silicon, Te on a lattice site, charge +1, spin 1/2, about Td symmetry, nucleus: Si with 3 Si at 2.34 Å and 1 Te at 2.65 Å, with the most spin, mean of 4 alike by HSE06 (remark: probably depends on the cell's size; sensitive to the k-mesh) => Voronoi atomic spin population ρ 0.087 electrons, s-orbital spin population in the atom's PAW sphere 0.002 electrons, l = 1 component of the spin population in the atom's PAW sphere 0.029 electrons